Relaxed structures from a DFT study of SiH2C(CH3)(NCH3)2 adsorbed on Ni/Si-terminated NiSi(010) (axes b < a < c)

They can include metastable forms and reference structures, such as a clean host or a free molecule. Learned potentials proposed many of the starting structures, and made any amorphous part.

A slab (C4H11N2Ni40Si41), relaxed in rev-vdW-DF2 with the first 32 atoms held:
98
Lattice="11.2008 0 0 -5.6004 10.3126 0 0 0 25" pbc="T T F"
Ni 1.742 0.04 6
Ni 7.342 0.04 6
Si -0.473 0.931 6
Si 5.128 0.931 6
Ni 1.058 2.618 6
Ni 6.659 2.618 6
Si 3.273 3.509 6
Si 8.873 3.509 6
Ni 1.742 5.196 6
Ni 7.343 5.196 6
Si -0.473 6.087 6
Si 5.128 6.087 6
Ni 1.058 7.774 6
Ni 6.659 7.774 6
Si -2.328 8.666 6
Si 3.273 8.666 6
Si 2.328 1.647 7.682
Si 7.928 1.647 7.682
Ni -1.058 2.538 7.682
Ni 4.542 2.538 7.682
Si 0.473 4.225 7.682
Si 6.073 4.225 7.682
Ni -1.742 5.117 7.682
Ni 3.858 5.117 7.682
Si -3.273 6.803 7.682
Si 2.328 6.803 7.682
Ni -1.058 7.695 7.682
Ni 4.542 7.695 7.682
Si 0.473 9.382 7.682
Si 6.073 9.382 7.682
Ni -1.742 10.273 7.682
Ni 3.858 10.273 7.682
Si -0.448 0.942 9.32
Si 8.827 3.514 9.307
Ni 7.344 5.215 9.347
Si -0.465 6.126 9.34
Si 5.17 6.083 9.319
Ni 1.045 7.795 9.331
Si 3.228 8.675 9.309
Ni 1.763 0.045 9.357
Ni 7.301 0.046 9.416
Si 5.086 0.929 9.396
Ni 1.082 2.626 9.356
Ni 6.625 2.616 9.362
Si 3.299 3.497 9.382
Ni 1.761 5.208 9.357
Ni 6.69 7.798 9.38
Si -2.298 8.685 9.386
Ni -1.09 2.554 10.935
Ni 4.553 7.697 10.908
Si 2.356 1.607 11.047
Si 7.95 1.693 11.02
Si 0.426 4.233 10.954
Si 6.071 4.209 11.041
Ni -1.75 5.128 10.954
Ni 3.894 5.145 11.001
Si 2.37 6.854 11.013
Si 6.006 9.429 10.986
Ni 3.827 10.291 10.952
Ni 4.545 2.51 11.147
Si -3.258 6.818 11.068
Ni -1.096 7.686 11.116
Si 0.449 9.303 11.078
Ni -1.69 10.252 11.174
Ni 0.992 2.669 12.475
Ni 1.727 5.238 12.473
Ni 6.626 7.867 12.509
Ni 7.368 0.026 12.559
Ni 1.593 0.115 12.556
Ni 6.748 2.678 12.588
Si 3.128 3.548 12.56
Ni 7.352 5.222 12.562
Si -0.382 6.009 12.593
Si 5.221 6.103 12.639
Si 3.377 8.645 12.645
Si 10.674 0.959 12.659
Si 8.891 3.512 12.693
Ni 1.192 7.741 12.729
Si 5.236 1.004 12.843
Si -2.453 8.781 12.826
H 2.421 0.964 14.434
H 0.964 7.665 14.378
Si 1.031 9.275 14.436
N 4.558 0.718 14.459
N -1.791 8.723 14.457
H 3.384 2.436 14.737
H -2.788 6.896 14.729
C 3.35 1.351 14.933
C -0.796 9.687 14.992
C -2.027 7.509 15.234
H -1.11 6.892 15.33
H 1.949 9.469 15.604
H 3.225 1.212 16.016
H -2.401 7.733 16.245
C -0.786 9.688 16.53
H 5.437 0.213 16.874
H -0.352 8.761 16.931
H -1.795 9.797 16.956

A slab (C4H11N2Ni40Si41), relaxed in rev-vdW-DF2 with the first 32 atoms held:
98
Lattice="11.2008 0 0 -5.6004 10.3126 0 0 0 25" pbc="T T F"
Ni 1.742 0.04 6
Ni 7.342 0.04 6
Si -0.473 0.931 6
Si 5.128 0.931 6
Ni 1.058 2.618 6
Ni 6.659 2.618 6
Si 3.273 3.509 6
Si 8.873 3.509 6
Ni 1.742 5.196 6
Ni 7.343 5.196 6
Si -0.473 6.087 6
Si 5.128 6.087 6
Ni 1.058 7.774 6
Ni 6.659 7.774 6
Si -2.328 8.666 6
Si 3.273 8.666 6
Si 2.328 1.647 7.682
Si 7.928 1.647 7.682
Ni -1.058 2.538 7.682
Ni 4.542 2.538 7.682
Si 0.473 4.225 7.682
Si 6.073 4.225 7.682
Ni -1.742 5.117 7.682
Ni 3.858 5.117 7.682
Si -3.273 6.803 7.682
Si 2.328 6.803 7.682
Ni -1.058 7.695 7.682
Ni 4.542 7.695 7.682
Si 0.473 9.382 7.682
Si 6.073 9.382 7.682
Ni -1.742 10.273 7.682
Ni 3.858 10.273 7.682
Ni 1.762 0.034 9.33
Si 5.183 0.911 9.305
Si 3.234 3.546 9.306
Si 5.124 6.098 9.344
Si 3.245 8.677 9.332
Ni 7.359 0.055 9.362
Si -0.468 0.957 9.35
Ni 6.691 2.636 9.379
Ni 1.047 2.651 9.387
Si 8.884 3.535 9.368
Ni 1.717 5.221 9.355
Ni 7.349 5.208 9.353
Si -0.508 6.091 9.39
Ni 1.038 7.77 9.383
Ni 6.67 7.78 9.356
Si -2.308 8.637 9.374
Ni 4.567 2.526 10.862
Si 2.408 1.633 10.952
Si 6.012 4.273 10.988
Ni 3.831 5.117 11.023
Si -3.265 6.771 11.05
Ni 4.513 7.721 10.961
Si 0.464 9.364 11.039
Si 6.053 9.396 10.983
Ni -1.696 10.267 10.981
Ni 3.874 10.297 11.036
Si 7.963 1.668 11.076
Ni -1.087 2.569 11.066
Si 0.458 4.271 11.081
Ni -1.719 5.1 11.143
Si 2.33 6.779 11.059
Ni -1.074 7.66 11.151
Ni 1.76 0.099 12.511
Ni 1.131 2.629 12.525
Ni 6.602 2.697 12.49
Ni 6.615 7.838 12.51
Ni 7.326 0.077 12.562
Si -0.327 0.929 12.589
Si 5.176 0.948 12.647
Si 3.334 3.382 12.596
Ni 7.198 5.271 12.565
Ni 1.102 7.817 12.573
Si -2.452 8.704 12.602
Ni 1.785 5.166 12.725
Si 5.1 6.142 12.663
Si 3.23 8.657 12.667
Si 8.722 3.601 12.802
Si -0.379 6.104 12.81
N -1.848 3.478 14.441
Si 1.031 3.807 14.442
H 1.866 5.208 14.43
N -0.98 5.73 14.433
H -3.11 6.045 14.488
H 8.334 1.659 14.683
H -2.089 7.489 14.72
C -2.153 6.412 14.944
C -0.791 4.37 14.967
H 10.028 1.619 15.247
C 9.114 2.249 15.188
H 1.708 3.163 15.616
H -2.24 6.305 16.033
H 8.768 2.452 16.213
C -0.777 4.383 16.507
H -0.107 5.187 16.843
H -0.396 3.438 16.914
H -1.777 4.553 16.934

A slab (C4H11N2Ni40Si41), relaxed in rev-vdW-DF2 with the first 32 atoms held:
98
Lattice="11.2008 0 0 -5.6004 10.3126 0 0 0 25" pbc="T T F"
Ni 1.742 0.04 6
Ni 7.342 0.04 6
Si -0.473 0.931 6
Si 5.128 0.931 6
Ni 1.058 2.618 6
Ni 6.659 2.618 6
Si 3.273 3.509 6
Si 8.873 3.509 6
Ni 1.742 5.196 6
Ni 7.343 5.196 6
Si -0.473 6.087 6
Si 5.128 6.087 6
Ni 1.058 7.774 6
Ni 6.659 7.774 6
Si -2.328 8.666 6
Si 3.273 8.666 6
Si 2.328 1.647 7.682
Si 7.928 1.647 7.682
Ni -1.058 2.538 7.682
Ni 4.542 2.538 7.682
Si 0.473 4.225 7.682
Si 6.073 4.225 7.682
Ni -1.742 5.117 7.682
Ni 3.858 5.117 7.682
Si -3.273 6.803 7.682
Si 2.328 6.803 7.682
Ni -1.058 7.695 7.682
Ni 4.542 7.695 7.682
Si 0.473 9.382 7.682
Si 6.073 9.382 7.682
Ni -1.742 10.273 7.682
Ni 3.858 10.273 7.682
Si -0.451 0.941 9.323
Ni 1.07 2.628 9.341
Si 8.839 3.515 9.318
Ni 7.345 5.214 9.35
Si -0.463 6.117 9.345
Si 5.159 6.087 9.332
Ni 1.048 7.792 9.337
Si 3.234 8.67 9.318
Ni 1.762 0.046 9.357
Ni 7.309 0.042 9.411
Si 5.101 0.931 9.377
Ni 6.632 2.619 9.363
Si 3.285 3.508 9.369
Ni 1.755 5.213 9.363
Ni 6.686 7.796 9.387
Si -2.306 8.674 9.376
Ni 4.548 7.7 10.937
Si 2.336 1.624 11.038
Si 7.956 1.675 11.016
Ni -1.081 2.548 10.952
Si 0.449 4.212 10.979
Si 6.057 4.219 11.029
Ni -1.736 5.12 10.976
Ni 3.884 5.141 11.02
Si 2.361 6.855 11.036
Si 6.014 9.433 10.999
Ni 3.837 10.286 10.965
Ni 4.524 2.531 11.102
Si -3.248 6.808 11.069
Ni -1.087 7.683 11.102
Si 0.453 9.308 11.084
Ni -1.701 10.259 11.123
Ni 1.001 2.655 12.53
Ni 6.725 2.665 12.544
Ni 1.743 5.228 12.499
Ni 6.635 7.864 12.501
Ni 7.359 0.031 12.584
Ni 1.608 0.133 12.564
Si 3.126 3.501 12.608
Ni 7.349 5.208 12.555
Si -0.354 6.024 12.582
Si 5.227 6.099 12.641
Si 5.176 1.005 12.749
Si 10.674 0.952 12.693
Si 8.866 3.486 12.691
Si 3.364 8.663 12.668
Ni 1.186 7.763 12.758
Si -2.444 8.806 12.771
N 4.489 0.814 14.388
H 0.928 7.693 14.412
N -1.811 8.802 14.408
Si 0.99 9.304 14.484
H -2.674 6.901 14.598
H 4.609 2.886 14.717
C -0.878 9.791 14.98
C -2.022 7.575 15.175
C 4.727 1.952 15.287
H -1.073 7.038 15.37
H 5.747 1.967 15.717
H 1.898 9.457 15.672
H 3.99 1.972 16.103
H -2.523 7.767 16.136
C -0.982 9.798 16.508
H -2.005 10.052 16.831
H 5.321 0.202 16.947
H -0.721 8.814 16.918

A slab (C4H11N2Ni40Si41), relaxed in rev-vdW-DF2 with the first 32 atoms held:
98
Lattice="11.2008 0 0 -5.6004 10.3126 0 0 0 25" pbc="T T F"
Ni 1.742 0.04 6
Ni 7.342 0.04 6
Si -0.473 0.931 6
Si 5.128 0.931 6
Ni 1.058 2.618 6
Ni 6.659 2.618 6
Si 3.273 3.509 6
Si 8.873 3.509 6
Ni 1.742 5.196 6
Ni 7.343 5.196 6
Si -0.473 6.087 6
Si 5.128 6.087 6
Ni 1.058 7.774 6
Ni 6.659 7.774 6
Si -2.328 8.666 6
Si 3.273 8.666 6
Si 2.328 1.647 7.682
Si 7.928 1.647 7.682
Ni -1.058 2.538 7.682
Ni 4.542 2.538 7.682
Si 0.473 4.225 7.682
Si 6.073 4.225 7.682
Ni -1.742 5.117 7.682
Ni 3.858 5.117 7.682
Si -3.273 6.803 7.682
Si 2.328 6.803 7.682
Ni -1.058 7.695 7.682
Ni 4.542 7.695 7.682
Si 0.473 9.382 7.682
Si 6.073 9.382 7.682
Ni -1.742 10.273 7.682
Ni 3.858 10.273 7.682
Ni 1.764 0.057 9.346
Si -0.43 0.943 9.305
Si 8.82 3.498 9.315
Si -0.448 6.13 9.315
Ni 1.066 7.808 9.326
Si -2.324 8.681 9.34
Ni 7.337 0.04 9.371
Si 5.132 0.943 9.364
Ni 1.081 2.62 9.359
Ni 6.63 2.63 9.359
Si 3.303 3.514 9.394
Ni 1.76 5.212 9.442
Ni 7.306 5.203 9.387
Si 5.12 6.086 9.37
Ni 6.652 7.786 9.351
Si 3.274 8.656 9.35
Si 0.315 4.179 10.909
Ni -1.783 5.131 10.894
Ni 3.871 10.305 10.921
Si 7.92 1.653 11.024
Ni -1.123 2.501 10.979
Si -3.251 6.85 11.003
Si 2.385 6.902 11.033
Ni -1.056 7.714 11.022
Si 6.054 9.401 10.998
Ni -1.692 10.263 11.032
Si 2.373 1.638 11.063
Si 6.035 4.208 11.085
Ni 3.904 5.131 11.113
Ni 4.558 7.691 11.059
Si 0.572 9.247 11.124
Ni 4.509 2.542 11.152
Ni 1.661 5.207 12.283
Ni 1.008 2.662 12.471
Ni 7.379 5.266 12.499
Ni 6.677 7.84 12.529
Ni 1.708 0.07 12.553
Ni 7.422 0.056 12.585
Si 5.318 0.878 12.568
Ni 6.722 2.663 12.603
Si -0.464 6.063 12.564
Si -0.436 0.893 12.662
Si 8.849 3.532 12.654
Si -2.405 8.67 12.676
Si 3.4 8.785 12.684
Si 3.132 3.603 12.802
Si 5.216 6.091 12.793
Ni 1.282 7.714 12.864
Si 1.762 5.846 14.388
N 3.705 3.866 14.455
N 4.649 6.078 14.466
H 1.586 7.429 14.592
H 5.748 3.233 14.669
H 5.908 7.737 14.77
H 4.495 1.971 14.889
C 3.563 5.24 14.979
C 4.722 3.032 15.071
C 5.084 7.209 15.284
H 0.774 5.331 15.392
H 4.277 7.951 15.444
H 4.761 3.173 16.16
H 5.473 6.879 16.26
C 3.492 5.245 16.514
H 2.756 4.497 16.838
H 3.172 6.224 16.896
H 4.463 5.007 16.977
